crystal & symmetry & case & theory & remark & result \\
\hline
Sr2PdO4 & Cmmm & - & SevenNet-l3i5 (machine-learned potential) & - & minimum optical phonon frequency ω_min at the Γ point (imaginary modes negative) 97.42 1/cm \\
InGa4AlN6 & P3m1 & - & PBEsol & - & minimum optical phonon frequency ω_min at the Γ point (imaginary modes negative) 62.38 1/cm \\
GeSi3 & I-42d & +3% uniaxial strain along [100] & Tersoff (force field) & - & minimum optical phonon frequency ω_min at the Γ point (imaginary modes negative) 181.1 1/cm \\
Ba5Te3SSe & Cm & +1.8% shear strain between [001] and [010] & PBEsol & - & minimum optical phonon frequency ω_min at the Γ point (imaginary modes negative) 45.29 1/cm \\
antiperovskite Sr3SnO & - & -1.6% uniaxial strain along [001] & PBEsol & - & minimum optical phonon frequency ω_min at the Γ point (imaginary modes negative) 82.81 1/cm \\
AgSO4 & P-1 & +3% biaxial strain in the (010) plane & PET-OMAD-S (machine-learned potential) & - & minimum optical phonon frequency ω_min at the Γ point (imaginary modes negative) 60.68 1/cm \\
SrInS2Cl & C2/m & on the lattice of SrBiS2Cl & r2SCAN & - & minimum optical phonon frequency ω_min at the Γ point (imaginary modes negative) -43.31 1/cm; mean high-frequency relative permittivity 4.382; n∞ (orientational average) 2.093 \\
LaMoN3 & Pmc2_1 & - & PBEsol & doubtful: it relaxed to a cell whose proportions differ from the given one's by over 8% & minimum optical phonon frequency ω_min at the Γ point (imaginary modes negative) -149.4 1/cm; mean high-frequency relative permittivity 15.01; n∞ (orientational average) 3.874 \\
SrCaTi2SnO8 & Cm & - & HSE06 & - & minimum optical phonon frequency ω_min at the Γ point (imaginary modes negative) 37.52 1/cm \\
Zr2AuC & R-3m & - & PBEsol & - & minimum optical phonon frequency ω_min at the Γ point (imaginary modes negative) 80.06 1/cm \\
AlB5P5As & Pm & +1% uniaxial strain along [010] & r2SCAN & - & minimum optical phonon frequency ω_min at the Γ point (imaginary modes negative) 72.90 1/cm \\
BeCuSn2As4 & I-42m & - & MACE-MPA-0 (machine-learned potential) & - & minimum optical phonon frequency ω_min at the Γ point (imaginary modes negative) 72.37 1/cm \\